DFT results

Compound	Space group	Theory	Calculated Eg (direct) [eV]	Orientationally averaged effective hole mass (harmonic average) [m_e]
Mg3Pb4Se7	C2/m, No. 12	HSE12	1.866	0.330